Simulation summary

delta′-NbN (space group P6₃/mmc) by r2SCAN+rVV10 -> N(E) within ~0.4 eV of E_F 0.192 states/eV per atom
FePtCu2 (space group P4mm) by DFT (PBEsol) -> net magnetization 0.74 Bohr magnetons per atom
Ca₂MnV₂O₈ (space group C2/m) by r2SCAN+rVV10 -> net magnetization 0.38 Bohr magnetons per atom
ordered Hg₀.₆Zn₀.₄Te (space group C2), (100)-oriented surface, 5.0-Å-thick slab by vdW-DF3-opt2 -> ionization energy 5.19 eV
BaCa₂LaAg₄ (space group R3̄m), neutral La_Ag (next to 6 Ag, 3 Ba, 4 Ca and 1 La), cell size N_atoms = 32 by r2SCAN meta-GGA -> N(E) within ~0.4 eV of E_F 0.710 states/eV per atom
Ba2SrReO6 (space group I4/m) by r2SCAN meta-GGA -> net magnetization 0.10 Bohr magnetons per atom
Si₄C (space group Imm2) by HSE06 hybrid DFT -> N(E) within ~0.4 eV of E_F 0.032 states/eV per atom
BaCa₂P₂ (space group P3̄m1), (101̄1)-oriented surface, 10.8-Å-thick slab by HISS -> ionization energy 3.66 eV
MgLaNi₂Si₂ (space group P3̄m1), neutral Mg_La, cell size N_atoms = 24 by DFT-LDA -> N(E) within ~0.4 eV of E_F 0.539 states/eV per atom
ordered Na₀.₅Li₀.₅TaS₂ (space group P3̄m1), neutral Ta_Na, 72-site supercell, all Δμ = 0 relative to the elemental phases by SCAN (remark: doubtful: it includes the strain energy of another functional's geometry) -> formation energy E_f 4.93 eV
NbMo3S4Se4, sheet by r2SCAN meta-GGA -> a-axis lattice constant 3.304 Å, b-axis length 11.45 Å, vertical distance between the top and bottom atoms 3.307 Å
portlandite CaH₂O₂, neutral V_O, 45-site supercell, all Δμ = 0 relative to the elemental phases by DFT (PBEsol) -> formation energy E_f 4.14 eV
Cr₆AlP (space group Pm3̄), Se_P, site fraction 1/4 by DFT-LDA (remark: doubtful: it includes the strain energy of another functional's geometry) -> substitution energy 2.09 eV
Sc₄Sb₂AsTe (space group P2/m), W_Sc (next to 2 As, 3 Sb and 1 Te), site fraction 1/16 by r2SCAN meta-GGA -> a-axis lattice constant 7.048 Å, b-axis length 4.062 Å, c lattice constant 7.042 Å, mean dopant–neighbour distance over the 6 closest atoms 2.818 Å, change in cell volume per atom -1.404 %
Be₁₂W (space group I4/mmm), neutral Be_W, 52-atom simulation cell, W-rich chemical potentials by HSE06 hybrid DFT (remark: doubtful: it includes the strain energy of another functional's geometry) -> formation energy E_f 2.63 eV
La₂Ru₅Si₄ (space group Fmmm) by HSE06 hybrid DFT -> formation enthalpy -0.96 eV per atom
Cu₂HfSSe₂ (space group P1̄) by r2SCAN meta-GGA -> a-axis lattice constant 3.823 Å, b-axis length 6.795 Å, c lattice constant 9.589 Å
Cu5AlP (space group P4/mmm), neutral H interstitial, 28-atom cell by HSE12s -> N(E) within ~0.4 eV of E_F 0.207 states/eV per atom
Sc3Ru2Co, (110) film, about 9 Å thick ({110} on the underlying cubic axes) by BEEF-vdW -> N(E) within ~0.2 eV of E_F 0.996 states/eV per atom
Na₂LaSbTe₂S₂ (space group P2/m) by DFT (PBEsol) -> electron band mass 0.21 m₀
Co₂Ni₃Ru₃Ge₂Si₆ (space group P1) by r2SCAN meta-GGA -> formation enthalpy -0.43 eV per atom
ZrCoNiSn (space group F4̄3m) by r2SCAN meta-GGA -> atomic volume 15.2 Å3/atom
Ta4CN (space group C2/m), neutral H interstitial, 36-atom cell, from the pure elements by SG4 (remark: doubtful: it includes the strain energy of another functional's geometry) -> formation energy E_f -0.01 eV
MgPd₆Ag₅ (space group Cmmm), (010)-oriented surface, 12.0-Å-thick slab by r2SCAN meta-GGA -> specific surface energy 1.29 J/m2